{"compound": "clean W(110)", "system": "reaction MoO2(acac)2 → C10H13MoO6* + H* (by C-H scission; MoO2(acac)2 = bis(acetylacetonato)dioxomolybdenum) at a full inhibitor layer of (dimethylamino)trimethylsilane (bound by SiMe3(NMe2) → SiC5H14N* + ½ H2; 2.0 per nm²), less one molecule per cell,, 1.48 nm² supercell", "method": "r2SCAN+rVV10", "q_Bader of the reacting W atom at the transition state [e]": 0.29, "q_Bader of the reacting C atom at the transition state [e]": -0.18, "q_Bader of the reacting H atom at the transition state [e]": -0.13}
{"compound": "bare noncrystalline HfO2", "system": "reaction Hf(NMe2)4 → Hf(NMe2)3* + NMe2* (Hf(NMe2)4 = tetrakis(dimethylamido)hafnium) at a full inhibitor layer of butanethiol (bound by BuSH → C4H9S* + H*; 0.8 per nm²), 1.19 nm² supercell", "method": "optB88-vdW//r2SCAN+rVV10", "remark": "not checked against measurements; an unconfirmed saddle; one patch of a glass that a learned potential made", "transition-state energy relative to the separated reactants [eV]": -1.97, "activation barrier relative to the adsorbed state [eV]": 1.12, "ΔE_TS = E_TS(with inhibitor) − E_TS(without inhibitor), best site on each surface [eV]": 1.37}
{"compound": "amorphous SiO2 with 4.1 OH per 100 Å² of surface", "system": "reaction O-H* + RuCpEt(CO)2 → O-RuEt(CO)2* + CpH (RuCpEt(CO)2 = dicarbonyl(cyclopentadienyl)(ethyl)ruthenium) at a full inhibitor layer of bis(dimethylamino)dimethylsilane (bound by SiMe2(NMe2)2 + H* → SiC4H12N* + C2H7N; 2.1 per nm²), 1.45 nm² supercell", "method": "rev-vdW-DF2//r2SCAN+rVV10", "remark": "not checked against measurements; one patch of a glass that a learned potential made; the slab has a lower form", "reaction energy with the products still adsorbed, referenced to the separated reactants [eV]": 1.67}
{"compound": "bare TiN(100)", "system": "reaction Ru(tmm)(CO)3 → Ru(tmm)(CO)2* + CO* (Ru(tmm)(CO)3 = tricarbonyl(trimethylenemethane)ruthenium) at a full inhibitor layer of butylsilane (bound by SiH3(nBu) → SiC4H11* + ½ H2; 5.6 per nm²), less one molecule per cell,, 1.78 nm² cell", "method": "optB88-vdW//r2SCAN+rVV10", "remark": "not checked against measurements; an unconfirmed saddle", "transition-state energy relative to the separated reactants [eV]": 1.31, "activation barrier relative to the adsorbed state [eV]": 2.02, "ΔE_TS = E_TS(with inhibitor) − E_TS(without inhibitor), best site on each surface [eV]": 1.88}